Calculated properties

orthorhombic In2Te2S (Imm2) / r2SCAN+rVV10 / electrons per atom (filled shells, In 5s) 1.1 / band centre from the valence band top (filled shells, In 5s) -5.80 eV / electrons per atom (filled shells, In 5p) 1.7 / electrons per atom (filled shells, Te 5s) 1.7 / band centre from the valence band top (filled shells, Te 5s) -10.60 eV / electrons per atom (filled shells, Te 5p) 4.3
orthorhombic iridium tetrafluoride (Cmce) / r2SCAN+rVV10 / electrons per atom (filled shells, Ir 5d) 6.5 / band centre from the valence band top (filled shells, Ir 5d) -3.51 eV / electrons per atom (filled shells, F 2p) 5.5 / band centre from the valence band top (filled shells, F 2p) -5.01 eV